DFT results

GGA-PBEsol run on Cd-doped polar orthorhombic ZrO2 (Pca2₁) with Cd on 6.25% of cation sites and charge-compensating vacancies on 3.12% of O sites, stress-free, one quasi-random Zr30Cd2O62 cell, single domain, axis 1 the long one and 3 along the polarization as counted from fluorite (remark: not checked against measurements) finished: elastic stiffness constant C11 = 332 GPa, elastic stiffness constant C22 = 340 GPa, elastic stiffness constant C33 = 344 GPa, elastic stiffness constant C23 = 123 GPa, elastic stiffness constant C13 = 114 GPa, elastic stiffness constant C12 = 138 GPa
DFT-LDA run on Be-doped polar orthorhombic Hf0.5Zr0.5O2 (Pca2₁) with Be on 3.12% of cation sites and charge-compensating vacancies on 1.56% of O sites, (111) film at 0% biaxial strain, one quasi-random Zr16Hf15BeO63 cell, single domain, axis 1 the long one and 3 along the polarization as counted from fluorite (remark: not checked against measurements) finished: elastic stiffness constant C11 = 383 GPa, elastic stiffness constant C22 = 386 GPa, elastic stiffness constant C33 = 370 GPa, elastic stiffness constant C23 = 127 GPa, elastic stiffness constant C13 = 121 GPa, elastic stiffness constant C12 = 153 GPa